Within GGA-PBE, an ultrathin sheet of ordered CrI1.5Br1.5 (remark: doubtful) is found to have an EA of 4.91 eV.
Within PBEsol+D3(BJ), the (100) facet of ordered GaP0.4As0.6 (space group #44) (7.9-Å-thick slab) is found to have an EA of 4.07 eV.
The (010) facet of GaNbO4 (space group #65) (10.0-Å-thick slab) was studied in GGA-PBEsol, where its EA equals 5.55 eV.
An ultrathin sheet of litharge (PbO) (number of layers: 2) was studied in r2SCAN+rVV10, where its EA equals 2.16 eV.
The (100) facet of SiO2 (space group #33) (10.2-Å-thick slab) was studied in GGA-PBEsol, where its EA equals 4.63 eV. When SiO2 (amorphous) is measured, the electron affinity is 0.9 eV (298 K).
Within r²SCAN, the (110) facet of rutile GeO2 (space group #136) (12.5-Å-thick slab) is found to have an EA of 5.99 eV.
Within GGA-PBE, the (100) facet of rutile (TiO2) (9.2-Å-thick slab) is found to have an EA of 5.31 eV. When TiO2 (rutile, P42/mnm) is measured, the electron affinity is 4 eV (single crystal, derived from Au barrier height, assuming effective mass 9 m0, Au Schottky barrier).
An ultrathin sheet of scacchite (MnCl2) (space group #166) (1 layer thick) was studied in LDA (remark: not the ground state), where its EA equals 5.07 eV.
The (11-20) surface of ZnGeN2 (space group R3m) (9.7 Å film) was studied in GGA-PBE, where its EA equals 5.05 eV.
The (110) facet of rock-salt MgS (space group #225) (5.5-Å-thick slab) was studied in r2SCAN+D3(BJ), where its EA equals 3.56 eV.
Within PBE+D3, the (100) facet of GaAl2Sb2As (space group #44) (6.4-Å-thick slab) is found to have an EA of 4.63 eV.
Within HSE06@PBE, the (001) facet of monoclinic HfO2 (7.9-Å-thick slab) is found to have an EA of 2.33 eV. As measured, HfO2 (phase not stated) has an electron affinity of 2.7 eV.
A thin (100)-oriented layer of Mg5ZnO6 (roughly 13 Å in thickness, outermost Mg sites occupied by Cd) was studied in WC, where its EA equals 4.27 eV.
Within GGA-PBEsol, the (10-11) surface of corundum-type In2O3 (space group R-3c) (6.9 Å film) is found to have an EA of 6.48 eV. In the lab, In2O3 (Ia-3) shows an electron affinity of 4.5 eV.
The (0001) facet of β-Ge3N4 (6.2-Å-thick slab) was studied in GGA-PBE, where its EA equals 4.95 eV.
The (11-20) facet of TiSiC2 (space group #156) (4.9-Å-thick slab) was studied in RPBE, where its EA equals 3.66 eV.
An ultrathin sheet of ZrSSe (space group #160) (1 layer thick) was studied in PBE+D3(BJ) (remark: doubtful), where its EA equals 5.59 eV.
The (11-20) facet of Al2NP (space group #156) (6.9-Å-thick slab) was studied in LDA, where its EA equals 3.80 eV.
The (010) facet of NaAgH2F4 (space group #12) (8.8-Å-thick slab) was studied in SCAN, where its EA equals 2.87 eV.
Within GGA-PBEsol, a thin (100)-oriented layer of GeSiN2O (with a thickness of about 10 Å, orientation given in the ordered crystal's own axes) is found to have an EA of 3.92 eV.
The (001) facet of rock-salt ScN (space group #225) (9.0-Å-thick slab) was studied in GGA-PBE, where its EA equals 3.18 eV.
The (100) facet of anatase-type ZrO2 (4.0-Å-thick slab) was studied in AM05, where its EA equals 3.06 eV. Experiment gives ZrO2 (phase not stated) an electron affinity of 2.5 eV.
Within GGA-PBE, the (010) facet of SnSiGe (space group #8) (film thickness: 8.4 Å, termination: H) is found to have an EA of 3.51 eV.
The (010) facet of ordered Sn0.5Ge0.5Te (space group #8) (4.3-Å-thick slab) was studied in GGA-PBEsol, where its EA equals 3.95 eV.